* aqueous conversion of [Zr(NO3)(OH)3(H2O)2] (distorted octahedral, singlet, ligand bound by 1 O) to [Zr(NO3)(OH)3(H2O)] (octahedral, singlet, ligand bound by 2 O), balanced by liquid water; ligand, in any protonation state: nitrate: ωB97M-V/SMD//B3LYP-D4 with no outer waters (remark: not checked against measurements) change in standard Gibbs free energy at 25 °C 0.3 kJ/mol
* aqueous conversion of [Fe(C2H3N3)(H2O)5]³⁺ (octahedral, sextet, ligand bound by 1 ring N, protonated at ring N) to [Fe(C2H3N3)(H2O)6]³⁺ (pentagonal bipyramidal, sextet, ligand bound by 1 ring N, protonated at ring N), balanced by liquid water; ligand, in any protonation state: 1,2,4-triazole: r2SCAN-D4/SMD//B3LYP-D4 with no outer waters (remark: not checked against measurements) change in standard Gibbs free energy at 25 °C 26.6 kJ/mol
* the aqueous conversion of [SnF2(H2O)4]²⁺ (octahedral, singlet) to [SnF2(H2O)5]²⁺ (pentagonal bipyramidal, singlet), balanced by liquid water: ωB97M-V/SMD//B3LYP-D4 with 12 explicit outer waters and a learned potential's vibrations (remark: not checked against measurements; unsure by about 10 kJ/mol) change in standard Gibbs free energy at 25 °C 53.0 kJ/mol
* the aqueous conversion of [MoO2(C2H2O4)(C2O4)(OH)]⁻ (octahedral, singlet, ligand bound by 3 carboxyl O, protonated at carboxyl O ×2) to [MoO2(C2HO4)(C2O4)]⁻ (octahedral, singlet, ligand bound by 4 carboxyl O, protonated at carboxyl O), balanced by liquid water; ligand, in any protonation state: oxalate: ωB97M-V/SMD//B3LYP-D4 with 12 explicit outer waters and a learned potential's vibrations (remark: not checked against measurements; unsure by about 10 kJ/mol) change in standard Gibbs free energy at 25 °C 16.0 kJ/mol
* aqueous conversion of [MoO2(H2PO4)2(OH)(H2O)]⁻ (distorted octahedral, singlet, ligand bound by 2 phosphoryl O, protonated at phosphoryl O ×4) to [MoO2(HPO4)(H2PO4)(H2O)]⁻ (octahedral, singlet, ligand bound by 3 phosphoryl O, protonated at phosphoryl O ×3), balanced by liquid water; ligand, in any protonation state: phosphate: r2SCAN-D4/SMD//B3LYP-D4 with no outer waters (remark: not checked against measurements) change in standard Gibbs free energy at 25 °C -2.1 kJ/mol
* aqueous conversion of [GeCl2(OH)2(H2O)] (trigonal bipyramidal, singlet) to [GeCl2(OH)2] (tetrahedral, singlet), balanced by liquid water: r2SCAN-D4/SMD//B3LYP-D4 with no outer waters (remark: not checked against measurements) change in standard Gibbs free energy at 25 °C -14.7 kJ/mol
* aqueous conversion of [Ce(NO3)(OH)(H2O)6]⁺ (distorted tricapped trigonal prismatic, doublet, ligand bound by 2 O) to [Ce(NO3)(OH)(H2O)5]⁺ (dodecahedral, doublet, ligand bound by 2 O), balanced by liquid water; ligand, in any protonation state: nitrate: ωB97M-V/SMD//B3LYP-D4 with no outer waters (remark: not checked against measurements) change in standard Gibbs free energy at 25 °C 7.7 kJ/mol
* aqueous conversion of [Zr(NH2O)(OH)3(H2O)2] (distorted pentagonal bipyramidal, singlet, ligand bound by 1 O on N and 1 amine N) to [Zr(NH2OH)(OH)4(H2O)] (octahedral, singlet, ligand bound by 1 O on N, protonated at amine N), balanced by liquid water; ligand, in any protonation state: hydroxylamine: PBE0-D3(BJ)/SMD//B3LYP-D4 with no outer waters (remark: not checked against measurements) change in standard Gibbs free energy at 25 °C -7.2 kJ/mol
* aqueous conversion of [Sc(OH)(H2O)5]²⁺ (octahedral, singlet) to [Sc(OH)(H2O)6]²⁺ (pentagonal bipyramidal, singlet), balanced by liquid water: ωB97M-V/SMD//B3LYP-D4 with no outer waters (remark: not checked against measurements) change in standard Gibbs free energy at 25 °C 7.0 kJ/mol
* the aqueous conversion of [SnF2(OH)]⁻ (trigonal pyramidal, singlet) to [SnF2(OH)(H2O)]⁻ (seesaw, singlet), balanced by liquid water: ωB97M-V/SMD//B3LYP-D4 with 12 explicit outer waters and a learned potential's vibrations (remark: not checked against measurements; unsure by about 10 kJ/mol) change in standard Gibbs free energy at 25 °C 16.0 kJ/mol
* the aqueous conversion of [Ru(C6H6NO6)(H2O)2] (octahedral, doublet, ligand bound by 1 amine N and 3 carboxyl O) to [Ru(C6H6NO6)(H2O)3] (octahedral, doublet, ligand bound by 1 amine N and 2 carboxyl O), balanced by liquid water; ligand, in any protonation state: nitrilotriacetate: PBE0-D3(BJ)/SMD//B3LYP-D4 with no outer waters (remark: not checked against measurements) change in standard Gibbs free energy at 25 °C 33.4 kJ/mol
* the aqueous conversion of [Ce(SO4)(H2O)7]⁺ (dodecahedral, doublet, ligand bound by 1 sulfuryl O) to [Ce(SO4)(H2O)7]⁺ (capped square antiprismatic, doublet, ligand bound by 2 sulfuryl O), ligand, in any protonation state: sulfate: LC-ωPBE-D3(BJ)/SMD//B3LYP-D4 with no outer waters (remark: not checked against measurements) change in standard Gibbs free energy at 25 °C 5.3 kJ/mol
* aqueous conversion of [Sb(C4H4O6)(OH)(H2O)2] (square pyramidal, singlet, ligand bound by 1 alcohol O and 1 carboxyl O, protonated at alcohol O and carboxyl O) to [Sb(C4H4O6)(OH)(H2O)] (seesaw, singlet, ligand bound by 1 alcohol O and 1 carboxyl O, protonated at alcohol O and carboxyl O), balanced by liquid water; ligand, in any protonation state: L-tartrate: ωB97M-V/SMD//B3LYP-D4 with 12 explicit outer waters and a learned potential's vibrations (remark: not checked against measurements; unsure by about 10 kJ/mol) change in standard Gibbs free energy at 25 °C 3.0 kJ/mol
* aqueous conversion of [Ce(H2PO4)(H2O)7]²⁺ (square antiprismatic, doublet, ligand bound by 1 phosphoryl O, protonated at phosphoryl O ×2) to [Ce(H2PO4)(H2O)8]²⁺ (capped square antiprismatic, doublet, ligand bound by 1 phosphoryl O, protonated at phosphoryl O ×2), balanced by liquid water; ligand, in any protonation state: phosphate: PBE0-D3(BJ)/SMD//B3LYP-D4 with no outer waters (remark: not checked against measurements) change in standard Gibbs free energy at 25 °C 12.4 kJ/mol
* the aqueous conversion of [Sn(C6H5N3)(H2O)3]²⁺ (distorted seesaw, singlet, ligand bound by 1 ring N, protonated at ring N) to [Sn(C6H5N3)(H2O)4]²⁺ (square pyramidal, singlet, ligand bound by 1 ring N, protonated at ring N), balanced by liquid water; ligand, in any protonation state: benzotriazole: PBE0-D3(BJ)/SMD//B3LYP-D4 with no outer waters (remark: not checked against measurements) change in standard Gibbs free energy at 25 °C 12.8 kJ/mol
* the aqueous conversion of [Y(C6H4O2)(H2O)7]⁺ (capped square antiprismatic, singlet, ligand bound by 2 phenolic O) to [Y(C6H4O2)(H2O)5]⁺ (pentagonal bipyramidal, singlet, ligand bound by 2 phenolic O), balanced by liquid water; ligand, in any protonation state: catecholate: ωB97M-V/SMD//B3LYP-D4 with no outer waters (remark: not checked against measurements) change in standard Gibbs free energy at 25 °C -13.4 kJ/mol
* the aqueous conversion of [Ce(H3SiO4)(H2O)7]³⁺ (square antiprismatic, singlet, ligand bound by 1 O, protonated at O ×3) to [Ce(H3SiO4)(H2O)6]³⁺ (capped octahedral, singlet, ligand bound by 1 O, protonated at O ×3), balanced by liquid water; ligand, in any protonation state: silicate: PBE0-D3(BJ)/SMD//B3LYP-D4 with no outer waters (remark: not checked against measurements) change in standard Gibbs free energy at 25 °C 9.0 kJ/mol
* the aqueous conversion of [Ce(HO2)(H2O)7]³⁺ (distorted capped square antiprismatic, singlet, ligand bound by 1 O and 1 OH, protonated at coordinated O) to [Ce(HO2)(H2O)6]³⁺ (square antiprismatic, singlet, ligand bound by 1 O and 1 OH, protonated at coordinated O), balanced by liquid water; ligand, in any protonation state: peroxide: r2SCAN-D4/SMD//B3LYP-D4 with no outer waters (remark: not checked against measurements) change in standard Gibbs free energy at 25 °C 11.1 kJ/mol
* aqueous conversion of [MoO2(H3SiO4)2(OH)]⁻ (trigonal bipyramidal, singlet, ligand bound by 2 O, protonated at O ×6) to [MoO2(H2SiO4)(H3SiO4)]⁻ (trigonal bipyramidal, singlet, ligand bound by 3 O, protonated at O ×5), balanced by liquid water; ligand, in any protonation state: silicate: LC-ωPBE-D3(BJ)/SMD//B3LYP-D4 with no outer waters (remark: not checked against measurements) change in standard Gibbs free energy at 25 °C -6.0 kJ/mol
* aqueous conversion of [TaO(C3H2O4)(OH)2(H2O)]⁻ (octahedral, singlet, ligand bound by 2 carboxyl O) to [Ta(C3H2O4)(OH)4]⁻ (octahedral, singlet, ligand bound by 2 carboxyl O), balanced by liquid water; ligand, in any protonation state: malonate: ωB97M-V/SMD//B3LYP-D4 with 12 explicit outer waters and a learned potential's vibrations (remark: not checked against measurements; unsure by about 10 kJ/mol) change in standard Gibbs free energy at 25 °C 2.0 kJ/mol
* aqueous conversion of [ZrF2(OH)3(H2O)]⁻ (octahedral, singlet) to [ZrF2(OH)3(H2O)2]⁻ (pentagonal bipyramidal, singlet), balanced by liquid water: ωB97M-V/SMD//B3LYP-D4 with 12 explicit outer waters and a learned potential's vibrations (remark: not checked against measurements; unsure by about 10 kJ/mol) change in standard Gibbs free energy at 25 °C 19.0 kJ/mol
* the aqueous conversion of [Zr(C2H5O2)(OH)3(H2O)] (distorted octahedral, singlet, ligand bound by 1 alcohol O and 1 alcohol OH, protonated at coordinated alcohol O) to [Zr(C2H6O2)(OH)4(H2O)] (octahedral, singlet, ligand bound by 1 alcohol OH, protonated at alcohol O and coordinated alcohol O), balanced by liquid water; ligand, in any protonation state: ethylene glycol: ωB97M-V/SMD//B3LYP-D4 with no outer waters (remark: not checked against measurements) change in standard Gibbs free energy at 25 °C 15.8 kJ/mol
* aqueous conversion of [Ga(C6H5O7)(OH)(H2O)2]⁻ (octahedral, singlet, ligand bound by 1 alcohol O and 2 carboxyl O, protonated at carboxyl O) to [Ga(C6H5O7)(OH)(H2O)]⁻ (trigonal bipyramidal, singlet, ligand bound by 1 alcohol O and 2 carboxyl O, protonated at carboxyl O), balanced by liquid water; ligand, in any protonation state: citrate: PBE0-D3(BJ)/SMD//B3LYP-D4 with no outer waters (remark: not checked against measurements) change in standard Gibbs free energy at 25 °C -4.8 kJ/mol
* aqueous conversion of [Y(NH2OH)(H2O)7]³⁺ (square antiprismatic, singlet, ligand bound by 1 O on N, protonated at amine N) to [Y(NH2OH)(H2O)6]³⁺ (capped octahedral, singlet, ligand bound by 1 O on N, protonated at amine N), balanced by liquid water; ligand, in any protonation state: hydroxylamine: r2SCAN-D4/SMD//B3LYP-D4 with no outer waters (remark: not checked against measurements) change in standard Gibbs free energy at 25 °C 8.5 kJ/mol